Q: What does r²SCAN+rVV10 give for the reaction Ga(acac)2* + F* → Ga vacancy + GaF(acac)2(g) at a top Ga atom (originally bonded to 6 F) on GaF3(01-12) at its sixfold site (2.01 nm² cell) (remark: not checked against measurements; a state may be metastable)?
A: The energy to desorb the etch product is 5.24 eV.

Q: What does ωB97M-V//r²SCAN+rVV10 give for the reaction Al(CF3COO)3* → Al vacancy + Al(CF3COO)3(g) at a top Al atom (originally bonded to 3 F and 3 O) on α-Al2O3(0001) slab with a fluorinated surface holding 10.2 F per nm² (in a rebuilt form of the surface, 1.37 nm² cell) (remark: not checked against measurements; a state may be metastable; the surface has many rebuilt forms, and lower ones may exist)?
A: The energy to desorb the etch product is 5.87 eV.

Task: estimate the HSE06-D3(BJ)//r²SCAN+rVV10 result for the reaction Hf(OCH3)3* + F* → Hf vacancy + HfF(OCH3)3(g) at a top Hf atom (originally bonded to 6 F) on amorphous HfF4 (a-HfF4) (1.39 nm² cell) (remark: not checked against measurements; one site of one small amorphous model).
Answer: energy to desorb the etch product 3.62 eV

Q: What does ωB97M-V//r²SCAN+rVV10 give for the reaction Mg(SCH3)2* → Mg vacancy + Mg(SCH3)2(g) at a top Mg atom (originally bonded to 5 Cl) on MgCl2(10-14) (1.56 nm² cell) (remark: not checked against measurements)?
A: The energy to desorb the etch product is 3.91 eV.

Q: What does r²SCAN+rVV10 give for the reaction Al(acac)3* → Al vacancy + Al(acac)3(g) at a top Al atom (originally bonded to 6 F) on six-coordinate site of α-AlF3(01-12) (1.92 nm² cell) (remark: not checked against measurements; a state may be metastable; crowded by its periodic images)?
A: The energy to desorb the etch product is 5.01 eV.

Q: What does rev-vdW-DF2//r²SCAN+rVV10 give for the reaction Hf(dmpe)* + 4 Cl* → Hf vacancy + HfCl4(dmpe)(g) (dmpe = 1,2-bis(dimethylphosphino)ethane) at a top Hf atom (originally bonded to 4 O and 3 Cl) on Cl-terminated m-HfO2(-111) (9.2 Cl nm⁻²) (1.31 nm² cell) (remark: not checked against measurements; includes the strain of a crowded layer; may include a rearrangement of the surface)?
A: The energy to desorb the etch product is 1.40 eV.

Task: estimate the r²SCAN+rVV10 result for the reaction Cd(OCH3)* + F* → Cd vacancy + CdF(OCH3)(g) at a top Cd atom (originally bonded to 7 F) on CdF2(111) (1.50 nm² cell) (remark: not checked against measurements; a state may be metastable).
Answer: energy to desorb the etch product 4.88 eV

Task: estimate the RPBE//r²SCAN+rVV10 result for the reaction Cr(hfac)3* → Cr vacancy + Cr(hfac)3(g) at a top Cr atom (originally bonded to 5 F) on CrF3(01-12), fivefold site (1.27 nm² cell) (remark: not checked against measurements; a state may be metastable; crowded by its periodic images; includes a rearrangement of the surface; its electronic state is in doubt).
Answer: energy to desorb the etch product -2.41 eV